First-principles data

B₃Al₂P₄As (space group R3m) / sX-LDA / computed Eg: 0.00 eV
HfZrPtS₆ (space group P3m1) / M08-SO / computed Eg: 3.52 eV
MgGeAs₂O₈ (space group C2/m) / DD-RSH-CAM / computed Eg: 6.07 eV
Al3B2P3As2 (space group R3m), -0.75% biaxial strain in the (0001) plane / HSEsol / computed Eg: 0.82 eV
HfNb3C4 (space group Cmmm) / HISS / computed Eg: 0.00 eV
InAl2As2Bi (space group P3m1) / DFT-PBEsol / computed Eg: 0.00 eV
stannite Cu2ZnGeSe4 (space group I-42m), -1.2% uniaxial strain along [100] / DFT-HSE06 / computed Eg: 0.87 eV; vs expt.: unstrained Cu2ZnGeSe4 (phase not stated): band gap = 1.63 eV (direct)
GeSiO4 (space group I-4) / DFT-PBEsol / computed Eg: 4.75 eV
La₆MoO₁₂ (space group R3̄), (101̄0)-plane biaxial strain: +0.75% / DFT (LDA) / computed Eg: 2.49 eV
V4NbC4 (space group I4/m) / HSEsol+SOC / computed Eg: 0.00 eV
Sb4AlNAs4 (space group I-4), -0.5% uniaxial strain along [110] / TASK (remark: doubtful: the gap is so narrow that the bands may be crossed or inverted) / computed Eg: 0.10 eV
TiMo₃S₂Se₆ (space group P3m1) / rVV10 / computed Eg: 0.00 eV
Cs2HgBr (space group Cmcm) / AM05 / computed Eg: 0.00 eV
MgS₂ (space group Pa3̄) / DFT (LDA) / computed Eg: 2.20 eV
BaCaS₂ (space group R3̄m), (0001)-plane biaxial strain: +0.8% / DFT-r2SCAN / computed Eg: 2.49 eV
BaCa₃Se₄ (space group Pm3̄m) / OFR2 / computed Eg: 2.05 eV